Computed values

Ba-Ag-In compound BaAg3In4 in P4/mmm, tetragonal
functional: HSE12s
density of electronic states g(E) within roughly 0.4 eV on either side of the Fermi level: 0.404 states/eV per atom

zirconium palladium arsenide (ZrPdAs) in P31m, trigonal, substitutional Bi on the As site (BiAs) (next to 3 Pd and 6 Zr), site fraction 1/9
functional: MS-B86bl
remark: doubtful: the average over energy may be far from the value at the Fermi level itself, and can even change the other way
density of electronic states g(E) within roughly 0.4 eV on either side of the Fermi level: 0.582 states/eV per atom

lithium zirconium cobalt germanide (LiZrCoGe) in F-43m, cubic, neutral Ge-on-Li antisite (GeLi), supercell size: 32 atoms
functional: r2SCAN+rVV10
total spin moment per cell: 1 Bohr magnetons
highest spin moment of any atom: 0.217 Bohr magnetons

strontium manganese platinum silicide (Sr2MnPt3Si4) in P-4m2, tetragonal, substitutional Ga on the Si site (GaSi) (site 3 of 3), x_Ga = 12.5%
functional: PBEsol
density of electronic states g(E) within roughly 0.4 eV on either side of the Fermi level: 0.543 states/eV per atom
spin polarisation of the electronic states near the Fermi level: -5.82 %
total spin moment per cell: 5.667 Bohr magnetons
highest spin moment of any atom: 2.904 Bohr magnetons